Computed values

| Compound | Space group | Theory | Result |
|---|---|---|---|
| BiSF | Pnma | HSE06 | calculated band gap 2.68 eV |
| La2MgRh3Ga4 | P-4m2 | r2SCAN | gallium 4s occupation number per atom 1.2; centroid of the occupied Ga 4s PDOS (EF = 0) -6.64 eV; gallium 4p occupation number per atom 2.1; centroid of the occupied Ga 4p PDOS (EF = 0) -2.63 eV |
| SrZnSbF | P4/nmm | r2SCAN | average Bader volume per Sr atom 18.3 Å3; average Bader volume per Zn atom 16.4 Å3; average Bader volume per Sb atom 38.0 Å3; average Bader volume per F atom 14.8 Å3 |
| RbTlVI6 | P312 | r2SCAN+U+rVV10 | I quadrupolar coupling constant CQ (absolute value) 565 MHz; highest-frequency I NQR line 151 MHz |